Computed values

r2SCAN run on a-In-Zn-O (cation ratio In:Zn = 5:1), In atom (bonded to 5 O; 3.48 Å from the defect) at an O vacancy (charge 0; the missing O was bonded to 3 In; nearest metals In at 1.7 Å, In at 1.8 Å, In at 2.1 Å, In at 3.5 Å and In at 3.8 Å) (remark: not checked against measurements; a learned potential made the glass; it may ionize in a larger cell; with the core hole its sign may differ) finished: initial-state In 1s binding-energy shift (relative to its element's mean in the defect-free film) = 0.26 eV, initial-state In 1s binding-energy shift (relative to the same atom without the defect) = -0.14 eV
rev-vdW-DF2 run on the reaction Ni(iPr-dad)2* → Ni(CH3CH(CH3)NCHCHNC(CH3)CH3)(iPr-dad)* + H* on Al-terminated Ni2Al3(10-11), iPr-dad: 1,4-diisopropyl-1,4-diazabutadiene (remark: a reactant or product has no intact minimum) finished: C-H distance in the transition state (breaking bond) = 1.78 Å, magnitude of the transition state's imaginary frequency (rigid slab) = 344 cm-1, net Bader charge on the adsorbate in the transition state = -1.84 e, zero-point correction to the forward barrier = -0.13 eV
HSE06 run on Ge on Si's site near the interface of SiO2 on Si0.75Ge0.25(001) strained to Si, 1.8 Å into the amorphous SiO2 from interface 2, at a site bonded to 4 O, Fermi level at the VBM of Si0.75Ge0.25, against Ge and Si (remark: one site in one model; not checked against measurements) finished: formation energy (charge 0) = 3.26 eV
r2SCAN run on Ir (iridium) (space group Fm-3m, #225), K_Ir finished: Bader charge of K = 0.54 e, magnetic moment of K = 0 μB, relaxation volume = 7.2 Å³, shortest K-Ir distance = 2.79 Å
LC-ωPBE-D3(BJ)/SMD//B3LYP-D4 run on the aqueous cleavage of the Si-N bond of Si(NH2)2(OH)-NH2 (a cluster model of silicon nitride) by acid hydrolysis with H3O⁺, 3 further explicit waters, etchant at 1 mol/L, associative path (remark: this method missed its lab check; in ωB97M-V/SMD it lies below a neighboring minimum, so is no barrier from that side) finished: Gibbs energy of the second transition state relative to the separated reactants (H transfer, 25 °C) = -12.3 kJ/mol, Gibbs energy of the third transition state relative to the separated reactants (2 H transfers, 25 °C) = -9.7 kJ/mol
LAK on r²SCAN geometries run on amorphous In-Ga-Zn oxide (In:Ga:Zn = 1:3:6), Zn atom (bonded to 4 O; 2.81 Å from the defect) at an O vacancy holding one H (charge +1; as H on metal; the missing O was bonded to 4 Zn; nearest metals Zn at 1.8 Å, Zn at 2.1 Å, Zn at 2.7 Å, Zn at 2.8 Å and Ga at 3.5 Å) (remark: such values missed their lab check; a learned potential made the glass) finished: quadrupole coupling C_Q of ⁶⁷Zn = 39.8 MHz
RPBE//rev-vdW-DF2 run on the reaction Hf(MeCp)(CH3)* → Hf(MeCp)* + CH3* on Hf/N-terminated HfN(100) (remark: this method puts whole depositions too far uphill) finished: reaction energy (each species adsorbed separately) = 0.25 eV
r2SCAN run on nickel substituted for titanium at the (113) twin boundary in C54-structured TiSi2, preferred site, 1 solute/0.72 nm², shortest axis a and longest c finished: shortest Ni-Si distance from the solute = 2.30 Å, shortest Ni-Ti distance from the solute = 3.04 Å, Bader charge of the Ni solute = -0.50 e, Voronoi volume of the Ni solute = 13.4 Å³
r²SCAN on HSE06 geometries run on anatase (titanium dioxide), (Y_Ti–Al_Ti) defect complex, charge -1, spin 1/2, about Cs symmetry, nucleus: Al with 6 O at 1.85 to 2.03 Å, part of the defect, 2.03 Å from the atom with the most spin (remark: this charge is never the stable one) finished: quadrupole coupling eQVzz/h of ²⁷Al = -4.66 MHz, net spin on the atom (in its Voronoi cell) = -0.007 electrons
r²SCAN+rVV10 run on hydroxylated monoclinic HfO2(-111) with terminal and bridging OH densities of 2.3 and 2.3 nm⁻² respectively, band of the Hf-Cl stretch of Cl bonded to Hf (mixed with the skeletal bend at Hf bonded to two Cl and three O; 2 modes per cell) at the reacting site before the step (O)2HfCl2* + H2O → (O)2HfCl(OH)* + HCl (earlier: HfCl4 binds at O-H and loses Cl as HCl, then the grafted group loses Cl as HCl to another O-H), 1.3 nm² per periodic cell finished: mean length of the stretching bonds = 2.345 Å, Cartesian force constant between the bond's two atoms (along the bond) = 14.1 eV/Å²
LAK on r²SCAN geometries run on amorphous In-Zn oxide (In:Zn = 1:5), Zn atom (bonded to 4 O; 3.16 Å from the defect) at interstitial H (charge +1; as a hydroxyl; nearest metals Zn at 2.2 Å, Zn at 2.4 Å, Zn at 2.4 Å, Zn at 2.7 Å and In at 2.7 Å) (remark: such values missed their lab check; a learned potential made the glass; includes a lasting rearrangement of the glass) finished: quadrupole coupling C_Q of ⁶⁷Zn = 35.1 MHz
r²SCAN + defect scattering theory run on PtAl2 (space group Fm-3m), interstitial N next to a vacancy of Al (remark: not checked against measurements; only metastable, as the same atoms are lower as a pair) finished: residual resistivity in the dilute limit = 17.2 μΩ cm per at.%
HSE06 run on baddeleyite (zirconium dioxide), (La_Zr–Cl_O) defect complex, charge +1, spin 1/2, on the O site with 3 Zr at a mean 2.09 Å, about C1 symmetry, nucleus: O with 3 Zr at 2.22 to 2.32 Å and 1 Cl at 2.35 Å, with the most spin (remark: this charge is never the stable one) finished: net p spin on the atom (in its PAW sphere) = 0.633 electrons
r2SCAN run on amorphous In-Ga-Zn-O (In:Ga:Zn = 3:2:1), In atom (bonded to 5 O; 3.75 Å from the defect) at an O vacancy holding two H (charge +2; as one H on metal and a hydroxyl; the missing O was bonded to 3 In and 1 Ga; nearest metals In at 2.1 Å, In at 2.2 Å, Ga at 2.4 Å, In at 2.4 Å and Ga at 3.7 Å) (remark: not checked against measurements; a learned potential made the glass; without the cell's charged background, about 0.2 eV higher per unit of positive charge; with the core hole its sign may differ) finished: initial-state In 1s binding-energy shift (relative to its element's mean in the defect-free film) = -0.12 eV, initial-state In 1s binding-energy shift (relative to the same atom without the defect) = 0.00 eV
RPBE on r²SCAN geometries run on TaN (tantalum nitride) (space group P-62m, #189), Os_Ta, lowest-energy inequivalent site (remark: not checked against measurements; may not be converged with the cell's size) finished: solution energy (against bulk Os and bulk Ta) = 3.85 eV
RPBE + transition-state theory with a kT/h prefactor run on O vacancy near the interface of monoclinic-phase HfO2(001) on an amorphous SiO2 layer, 0.5 Å into the monoclinic HfO2 from interface 2, total charge 0, reaction: the O vacancy + H2 → 2 H on its cations (remark: one path at one site in one model; not checked against measurements) finished: log10 of the zero-point-corrected reverse rate per second (at 125 °C) = -16.3, log10 of the zero-point-corrected reverse rate per second (at 400 °C) = -4.1
optB88-vdW//rev-vdW-DF2 run on cyclo[CH2CH2CH2CH2CH]_ads → cyclo[CH2CH2CH2CHCH]_ads + H_ads at the Al/Ru-terminated RuAl(110) surface (remark: the same calculation in rev-vdW-DF2 missed its lab check) finished: activation barrier from the adsorbed reactant = 0.09 eV
harmonic transition-state theory on optB88-vdW//rev-vdW-DF2 run on reaction Al(CH3CH(CH2)CH3)I2* → Al(CH3CH(CH2)CH3)I* + I* on Al-terminated D023-ZrAl3(110) (remark: the same calculation in rev-vdW-DF2 missed its lab check on barriers; no saddle was found on the path; a reactant or product has no intact minimum) finished: log10 of the backward rate constant in s⁻¹ (300 °C, per site at unit coverages) = 10.6
ωB97X-D3(BJ) run on product complex of the gas-phase abstraction Rh(Me-amd)(CO)2 + O → Rh(CH3NC(CH2)NCH3)(CO)2 + OH, triplet; Me-amd: N,N'-dimethylacetamidinate finished: C-H distance (bond that the reaction breaks) = 4.56 Å, C-H Mayer bond order (bond that the reaction breaks) = 0.00, O-H distance (bond that the reaction forms) = 0.96 Å, O-H Mayer bond order (bond that the reaction forms) = 0.97
r²SCAN+rVV10 run on AlSb (space group F-43m), Ba on Al's site finished: Bader charge of the Ba atom (defect charge +1) = 1.24 e, Bader charge of the Ba atom (defect charge 0) = 1.23 e, Bader charge of the Ba atom (defect charge -1) = 1.22 e
HSE06 run on O on C's site with added H near the interface of nitrided SiO2 on the polar faces of 4H-SiC, Si-face 4H-SiC(0001)/nitrided SiO2 interface 1, 3.3 Å on the 4H-SiC side (remark: one site in one model; this method missed its lab check) finished: transition level above valence band of 4H-SiC (+3/+1) = 0.20 eV, transition level above valence band of 4H-SiC (+1/0) = 2.87 eV, transition level above valence band of 4H-SiC (0/-1) = 3.00 eV
r2SCAN run on hexagonal gallium nitride, (In_Ga–B_Ga) defect complex, charge +1, C1 symmetry, local vibrational mode: the 6th highest of 9, mostly of atoms other than the defect's B, in a phonon gap finished: share of the mode's kinetic energy (on an N 1.51 Å from the defect's B) = 0.48, share of the mode's kinetic energy (on an N 1.55 Å from the defect's B) = 0.19, share of the mode's kinetic energy (on an N 1.52 Å from the defect's B) = 0.18
r²SCAN+rVV10 run on EtOH adsorbed on diamond(111), with one H on each top C atom, intact molecule, surface coverage 1.14 nm^-2 finished: shortest nonbonded distance from adsorbate O to surface H = 2.57 Å
r²SCAN ΔSCF on r²SCAN+rVV10 geometries run on pristine Cu(100), C atom (bonded to H, 2 C and Ru; one of 4 alike) of intact adsorbed Ru(EtCp)2, 0.99 nm⁻² coverage (remark: its lab check passed, but had no case like this; partly dissociated, with a bond stretched by over 18%; a charge-transfer final state, so the main line may lie higher) finished: core-level C 1s binding energy (from the Fermi level, calibrated to one measured line) = 284.87 eV